crystal; space group; system; theory; remark; VBM depth below vacuum [eV]
(100)-oriented tetragonal AsBaFMg surface; #129; film thickness 6.5 Å; r2SCAN+SOC; -; 3.70
Ag2SiAs2; I-42d; (110) surface, 9.6 Å film; DFT-LDA; -; 5.24
(010)-oriented orthorhombic Cl3FK2V surface; #71; film thickness 4.9 Å; HSE12s; not the ground state; 5.16
(10-10)-oriented rhombohedral CaLa2O6Zr surface; #148; film thickness 5.2 Å; r²SCAN; -; 4.89